příbramite (copper antimony diselenide) [#62]
functional: DFT (PBE)
calculated band gap: 0.53 eV
observed: optical gap = 1.05 eV

double perovskite MgPb2TeO6 [#225]
functional: DFT (PBEsol)
formation energy: -1.51 eV/atom

GdPtHgAg [F-43m]
functional: r2SCAN meta-GGA
density of states within about 0.2 eV of the Fermi level: 0.483 states/eV per atom
mean Fermi velocity: 7.211 10⁵ m/s
spin polarisation near the Fermi level: 20.17 %
largest spin moment on one atom: 7.090 μB

LuMo2FeO8 [#1]
functional: PBE+U
net magnetic moment: 0.42 μB/atom